Computed values

Calculations on neutral Cu on the Al site (next to 8 Al, 1 Mo and 3 Ta) in Al8CuMoTa in Cm, no. 8 (33-atom cell, chemical potentials of the pure elements) with HSE (remark: doubtful: it includes the strain energy of another functional's geometry) yield a ΔE_f of 0.62 eV.
With r²SCAN, we obtain for a neutral In-on-Mg antisite (site 1 of 2) in BaMg4In8 in C2/m (26-atom cell, from the pure elements) a ΔE_f of 0.29 eV.